Crystal	Symmetry	System	Functional	Remark	Result
GaAs (gallium(III) arsenide)	-	O on the As site next to S on the As site (O(As)–S(As)), charge +1, spin 1/2, about Cs symmetry, nucleus: Ga with 2 As at 2.48 Å and 1 S at 2.50 Å, with the most spin	r²SCAN on HSE06 geometries	this charge is never the stable one; the isotropic part lacks core polarization; in a test radical the isotropic part was over 25% off the all-electron value	isotropic ⁶⁹Ga hyperfine coupling a 2490 MHz; axial ⁶⁹Ga hyperfine coupling b (A∥ = a + 2b) 76.4 MHz
F on O's site in amorphous Ga2O3	-	mean over 5 sites with 3 Ga around the defect's anion	HSE06	a learned potential made the glass; not checked against measurements; a lower hop is often missed; one hop doesn't show how mobile it is	lowest single-hop barrier (charge +1, F moves to another place) 1.02 eV
O transfer from adsorbed cyclo[CH(O)CH2CH2CHCHCH2CH2CH] to the Ir(100) surface to form adsorbed cod	-	cod: 1,5-cyclooctadiene	harmonic transition-state theory on r²SCAN+rVV10//rev-vdW-DF2	the same calculation in rev-vdW-DF2 missed its lab check on barriers	log10 of the forward rate constant in s⁻¹ (200 °C) 4.0; log10 of the forward rate constant in s⁻¹ (300 °C) 5.6; log10 of the forward rate constant in s⁻¹ (400 °C) 6.8; log10 of the backward rate constant in s⁻¹ (300 °C, per site at unit coverages) 1.3
reactant complex (RC) for TaI5 + CH3CH(CH3)OH → Ta(CH3CH(CH3)O)I4 + HI (protolysis, gas phase)	-	in the singlet electronic state	PBE0-D3(BJ)//ωB97X-D3(BJ)	not checked against measurements	enthalpy at 298 K relative to the separated reactants -82.0 kJ/mol
three-step thermal ALD process for TiSi2 with a TiCl4 dose, a Si2Cl6 dose and a H2 dose, in that order, on Si/Ti-terminated C54-TiSi2(131) (cell axes a < b < c)	-	doses: 10 Pa for 2 s then 100 Pa for 10 s then 100 Pa for 10 s, with 5 s purges	a mean-field microkinetic model on r²SCAN+rVV10//rev-vdW-DF2 (worse than guessing on published processes)	this model missed its lab check; some by-products' volatility is assumed; no growth of TiSi2; that may be false, as this functional puts deposition too far uphill; the outcome rests on a by-product's vapour pressure, which is very unsure	net Si growth per cycle (200 °C) 0.00 atoms/nm²; net Ti growth per cycle (200 °C) 0.00 atoms/nm²
rock salt Zn0.67Mg0.33O with Se on 8.33% of the anion sites	-	cell and ions relaxed to zero stress, single Zn32Mg16O44Se4 SQS cell	r²SCAN+rVV10	-	volume per cation site 20.82 Å³
the reaction Cu(hfac)(vtms)* → Cu(CF3C(O)CC(CF3)O)(vtms)* + H* on Cu(111)	-	hfac: hexafluoroacetylacetonate, vtms: vinyltrimethylsilane, SiC5H12	harmonic transition-state theory on optB88-vdW//rev-vdW-DF2	the same calculation in rev-vdW-DF2 missed its lab check on barriers	log10 of the forward rate constant in s⁻¹ (200 °C) -11.0; log10 of the forward rate constant in s⁻¹ (300 °C) -6.9; log10 of the forward rate constant in s⁻¹ (400 °C) -4.0; log10 of the backward rate constant in s⁻¹ (300 °C, per site at unit coverages) -2.0; log10 of the reaction probability per collision from the gas (300 °C) -11.0
bare GaN(10-10)	-	Mo atom (bonded to 6 C, and to Ga of the surface) of intact adsorbed Mo(CO)6, coverage 1.01 per nm²	HSE06 ΔSCF on r²SCAN+rVV10 geometries	its lab check passed, but had no case like this; its calibration, in a metal, may not carry over; less sure for a transition metal in a compound	core-level Mo 3d5/2 binding energy (from the vacuum level of the adsorbate-free surface, calibrated to one measured line) 234.05 eV
Ru(CO)5 adsorbed on Al-terminated RuAl(100) precovered with 16.1 H per nm²	-	1.61 nm² cell	rev-vdW-DF2	this method missed its lab check on clean surfaces	adsorption energy (negative if bound) -2.64 eV; change in adsorption energy from the clean surface (positive if weaker) -0.46 eV
Al3V (vanadium trialuminide)	I4/mmm, No. 139	atomic site-swapping disorder, D0₂₂, long-range order parameter S = 0.00 (S = 1 fully ordered, S = 0 random), ferromagnetic starting moments	PBEsol	a cell changed shape, which a film might not allow	typical distance from V to the nearest V 2.61 Å; typical distance from V to the nearest Al 2.65 Å; typical distance from Al to the nearest Al 2.69 Å
amorphous indium gallium zinc oxide with an atomic ratio of In:Ga:Zn = 1:3:2	-	Ga atom (bonded to 4 O; 2.95 Å from the defect) at an O vacancy (charge +2; the missing O was bonded to 2 Ga and 1 Zn; nearest metals Ga at 2.0 Å, Zn at 2.2 Å, Ga at 2.2 Å, Ga at 2.9 Å and Ga at 2.9 Å)	r2SCAN	not checked against measurements; a learned potential made the glass; without the cell's charged background, about 0.2 eV higher per unit of positive charge; with the core hole its sign may differ	initial-state Ga 1s binding-energy shift (relative to its element's mean in the defect-free film) 0.32 eV; initial-state Ga 1s binding-energy shift (relative to the same atom without the defect) 0.18 eV
3-atom silver cluster on oxygen-covered Mo(110) (1/2 monolayer, three-fold hollows, 2×1)	-	lowest-lying isomer found, unreacted with the support	PBEsol	the same calculation in r2SCAN+rVV10 missed its lab check	binding energy per atom against isolated adatoms (positive if bound) 0.20 eV; energy per atom relative to the bulk metal 0.55 eV; binding energy per atom against free atoms (positive if bound) 2.54 eV
Nb(110) (clean surface)	-	ordered monolayer of the phosphonic acid C4H11O3P (R-PO(OH)2 → RPO3H* + ½ H2, R = butyl), coverage 5.21 molecules nm⁻², 2 per surface cell	rev-vdW-DF2	this kind of calculation missed its lab check; such tilts were far too large	mean tilt of the tails from the surface normal 19.5 degrees
ZrSiO4 (zirconium orthosilicate)	I41/amd, No. 141	La on the Zr site next to N on the O site (La(Zr)–N(O)), net charge 0, S = 1 spin state, roughly Cs-symmetric	DD-PBE0 on HSE06 geometries	the ground state is unsure	net spin on all the La atoms 0.02 electrons; net spin on all the N atoms 1.70 electrons; net spin on all the O atoms 0.30 electrons; net spin on all the Si atoms 0.00 electrons; net spin on all the Zr atoms -0.02 electrons
anatase titania	-	Co on the Ti site (Co(Ti)), total magnetization (μB): 3 for q = +2, 2 for q = +1, metastable minimum for q = +2	HSE06 + one-dimensional multiphonon theory	the same atoms are lower as another defect; the host also self-traps holes; from an extrapolated curve; such values missed their lab check badly, and real capture can be far faster	direct multiphonon capture cross-section at 300 K (hole capture at charge +1) 3.5e-16 cm²; direct multiphonon capture cross-section at 150 K (hole capture at charge +1) 2e-16 cm²; direct multiphonon capture cross-section at 450 K (hole capture at charge +1) 4.5e-16 cm²; direct multiphonon capture coefficient at 300 K (hole capture at charge +1) 3.4e-09 cm³/s; activation energy of the capture cross-section near 300 K (hole capture at charge +1) 0.02 eV
a-GaZnO (Ga:Zn = 1:2)	-	O atom (bonded to 4 Zn; 2.70 Å from the defect) at an O vacancy holding one H (charge -1; as H on metal; the missing O was bonded to 1 Ga and 3 Zn; nearest metals Ga at 1.8 Å, Zn at 2.1 Å, Zn at 2.2 Å, Zn at 2.8 Å and Zn at 3.2 Å)	HSE06 on r²SCAN geometries	such values missed their lab check; a learned potential made the glass; metals trap two of the electrons, and in HSE06 such forms are almost never as stable as charge +1	quadrupole coupling C_Q of ¹⁷O -2.71 MHz
amorphous indium gallium zinc oxide with an atomic ratio of In:Ga:Zn = 1:2:1	-	O atom (bonded to 1 In, 1 Ga and 1 Zn; to 1 In, 1 Ga and 2 Zn without the defect; 3.19 Å from the defect) at an O vacancy (charge +2; the missing O was bonded to 2 Ga and 1 Zn; nearest metals Ga at 1.9 Å, Zn at 2.3 Å, Ga at 2.6 Å, Zn at 3.2 Å and Zn at 3.2 Å)	HSE06 on r²SCAN geometries	such values missed their lab check; a learned potential made the glass	quadrupole coupling C_Q of ¹⁷O 3.55 MHz
amorphous Ga-Zn oxide (Ga:Zn = 1:5)	-	Zn atom (bonded to 4 O; 3.94 Å from the defect) at an O vacancy holding one H (charge +1; as H on metal; the missing O was bonded to 1 Ga and 3 Zn; nearest metals Ga at 1.7 Å, Zn at 2.0 Å, Zn at 2.3 Å, Zn at 2.4 Å and Zn at 3.4 Å)	LAK on r²SCAN geometries	such values missed their lab check; a learned potential made the glass	quadrupole coupling C_Q of ⁶⁷Zn -19.5 MHz
beta-silicon nitride	P63/m, No. 176	Al on the Si site next to a Si antisite on the N site (Al(Si)–Si(N)), ground-state configuration in each charge state	DD-r²SCAN	not checked against measurements	relaxation volume (charge +2, Fermi level at the valence band top) 9.4 Å³; relaxation volume (charge +2, Fermi level at the conduction band bottom) 13.9 Å³; slope of the formation energy with tensile biaxial strain in the (001) plane (charge +2, Fermi level at the valence band top) -386 meV/%; slope of the formation energy with tensile strain under uniaxial stress along [100] (charge +2, Fermi level at the valence band top, minimum over orientations) -264 meV/%; slope of the formation energy with tensile strain under uniaxial stress along [100] (charge +2, Fermi level at the valence band top, maximum over orientations) 93 meV/%
gaseous Al(CF3)Cl	-	name: chloro(trifluoromethyl)aluminium	G0W0@ωB97X-D3(BJ)//ωB97X-D3(BJ)	not checked against measurements	binding energy of occupied level 7 (counted from the highest, with levels of like energy grouped) 14.7 eV; binding energy of occupied level 8 (counted from the highest, with levels of like energy grouped) 15.1 eV; binding energy of occupied level 9 (counted from the highest, with levels of like energy grouped) 15.1 eV; binding energy of occupied level 10 (counted from the highest, with levels of like energy grouped) 15.6 eV; binding energy of occupied level 11 (counted from the highest, with levels of like energy grouped) 15.6 eV; binding energy of occupied level 12 (counted from the highest, with levels of like energy grouped) 16.7 eV
polar orthorhombic hafnia	Pca21, No. 29	C on the O site (C(O)), O site with Hf coordination number 4 and average bond distance 2.18 Å, supercell moment 0 μB for charge +6, 1 μB for charge +5, metastable atomic arrangement for charge +6	DD-r²SCAN	it has rearranged away from the named sites; one charge is never the lowest (negative U); an unsure charge correction; a lower structure may be missing; such values missed their lab check	vertical emission energy if radiative (electron capture at charge +6) 2.51 eV; vertical photoionization energy (hole release from charge +6) 4.37 eV
thermal ALD of TiSi on Si-terminated TiSi(210) (axes b < c < a) from TiCpCl3, then Si2Cl6, then H2	-	doses: 10 Pa for 2 s then 100 Pa for 10 s then 100 Pa for 10 s, with 5 s purges	a mean-field microkinetic model on rev-vdW-DF2 (worse than guessing on published processes)	this model missed its lab check; the model has no sink for the precursor's carbon, so any that stays limits growth; some by-products' volatility is assumed; no growth of TiSi, with solid TiC favoured; that may be false, as this functional puts deposition too far uphill; the cycles swing, perhaps falsely, and their mean is taken	net Si growth per cycle (400 °C) 0.00 atoms/nm²; net Ti growth per cycle (400 °C) 0.00 atoms/nm²
gaseous IrOI2	-	name: diiodooxoiridium	G0W0@ωB97X-D3(BJ)//ωB97X-D3(BJ)	not checked against measurements	binding energy of occupied level 19 (counted from the highest, with levels of like energy grouped) 15.7 eV; binding energy of occupied level 20 (counted from the highest, with levels of like energy grouped) 21.7 eV; binding energy of occupied level 21 (counted from the highest, with levels of like energy grouped) 29.4 eV; binding energy of occupied level 22 (counted from the highest, with levels of like energy grouped) 30.3 eV
WOF4 adsorbed on Si-terminated tetragonal WSi2(112) precovered with 3.2 N(CH3)2 per nm²	-	1.24 nm² cell	rev-vdW-DF2	this method missed its lab check on clean surfaces	adsorption energy (negative if bound) -0.71 eV; change in adsorption energy from the clean surface (positive if weaker) -0.15 eV